DFT results

| crystal | symmetry | system | functional | θ_D from elastic constants [K] |
|---|---|---|---|---|
| Sc2Ag2Cu2InGa | P-4m2, No. 115 | (1+1) SL | DFT-HSE06 | 278.4 |